Q: What does rev-vdW-DF2 give for AlB3N4 (space group P-6m2, no. 187) (under 8 GPa pressure)?
A: The lattice parameter a is 2.609 Å, the c-axis lattice parameter is 22.73 Å, the mass per unit volume is 2.861 g/cc, the mean nearest-neighbour distance is 1.553 Å, the distance from boron to the closest atom in its first coordination shell is 1.506 Å and the maximum first-shell B–neighbour separation r_max is 1.507 Å.

Task: estimate the r2SCAN meta-GGA result for NaAuC2N2 (space group R-3, no. 148) (under 7.5 GPa pressure).
Answer: lattice parameter a 5.897 Å, c-axis lattice parameter 25.32 Å, mass per unit volume 5.331 g/cc, mean nearest-neighbour distance 1.495 Å, distance from sodium to the closest atom in its first coordination shell 2.324 Å and maximum first-shell Na–neighbour separation r_max 2.386 Å